Q: What does r2SCAN give for PdAl6Si2 (P-62m, hexagonal)?
A: The R at λ = 450 nm is 73 %, the R at λ = 550 nm is 71 %, the R at λ = 633 nm is 69 % and the R at λ = 650 nm is 70 %.

Task: estimate the r2SCAN result for ordered Hf0.5Ti0.5Sb0.5P0.5 (P63mc, hexagonal).
Answer: R at λ = 450 nm 45 %, R at λ = 550 nm 47 %, R at λ = 633 nm 47 % and R at λ = 650 nm 47 %